Calculated properties

We ran HSE on Hf<sub>5</sub>Al<sub>4</sub> (P6<sub>3</sub>/mcm) and found that its bulk modulus B is 115 GPa.
When MoTiCSi (R3m) (P = 1.5 GPa) is calculated with GGA-PBEsol, the calculated band-gap energy is 0.00 eV.